## LaB$_2$C$_2$ (P4/mbm, #127)
LDA results
density of states within about 0.2 eV of the Fermi energy: 0.194 states/eV per atom

## CuAl (P-6m2, #187)
RPBE results
density of states within about 0.2 eV of the Fermi energy: 0.233 states/eV per atom
mean Fermi velocity ⟨v$_F$⟩: 8.906 10⁵ m/s
orientationally averaged unscreened plasma frequency: 6.330 eV
ab-plane unscreened plasma frequency: 6.290 eV
free-carrier plasma energy in the c direction: 6.410 eV
(ρλ)_avg over directions: 12.58 10⁻¹⁶ Ω m²

## Ti2AlC MAX phase (P63/mmc)
PBE results
density of states within about 0.2 eV of the Fermi energy: 0.336 states/eV per atom

## HfTiCN (P3m1, #156)
PBE results
density of states within about 0.2 eV of the Fermi energy: 0.382 states/eV per atom
mean Fermi velocity ⟨v$_F$⟩: 4.131 10⁵ m/s

## MoWHfC$_2$ (R3m, #160), at the lattice parameters of TiWMoC$_2$
optB88-vdW results
density of states within about 0.2 eV of the Fermi energy: 0.640 states/eV per atom

## HfTaC$_2$ (P4/mmm, #123), at the lattice parameters of TaNbC$_2$
PBE results
density of states within about 0.2 eV of the Fermi energy: 0.252 states/eV per atom
mean Fermi velocity ⟨v$_F$⟩: 8.353 10⁵ m/s

## AuCu3-type In$_3$Y
PW91 results
density of states within about 0.2 eV of the Fermi energy: 0.441 states/eV per atom
mean Fermi velocity ⟨v$_F$⟩: 7.259 10⁵ m/s

## AuCu$_3$ (Fm-3m, #225)
PBEsol results
density of states within about 0.2 eV of the Fermi energy: 0.294 states/eV per atom
mean Fermi velocity ⟨v$_F$⟩: 10.98 10⁵ m/s

## gamma-CuTi-type AgZr, at p = 9 GPa
RPBE results
density of states within about 0.2 eV of the Fermi energy: 0.548 states/eV per atom
mean Fermi velocity ⟨v$_F$⟩: 5.068 10⁵ m/s

## LaZn (Pm-3m, #221)
WC results
density of states within about 0.2 eV of the Fermi energy: 0.993 states/eV per atom
mean Fermi velocity ⟨v$_F$⟩: 4.292 10⁵ m/s
orientationally averaged unscreened plasma frequency: 5.081 eV
(ρλ)_avg over directions: 10.70 10⁻¹⁶ Ω m²

## VTiCN (P3m1, #156)
PBEsol results
density of states within about 0.2 eV of the Fermi energy: 0.831 states/eV per atom
mean Fermi velocity ⟨v$_F$⟩: 2.128 10⁵ m/s
spin polarization ratio near the Fermi energy: 13.74 %
arithmetic mean of the Voigt and Reuss shear moduli: 151.2 GPa
Hill-averaged Young's modulus: 385.1 GPa
elastic constant C$_{11}$: 508.9 GPa

## CdCa (Pm-3m, #221), at the lattice parameters of SrCd
PBE results
density of states within about 0.2 eV of the Fermi energy: 0.803 states/eV per atom
mean Fermi velocity ⟨v$_F$⟩: 6.245 10⁵ m/s
arithmetic mean of the Voigt and Reuss shear moduli: 12.49 GPa
Hill-averaged Young's modulus: 28.83 GPa
elastic constant C$_{11}$: 25.93 GPa
elastic constant C$_{12}$: 7.86 GPa